[r²SCAN] Ba3 Pd1 Sr4 (#87): heat of formation = -0.14 eV/atom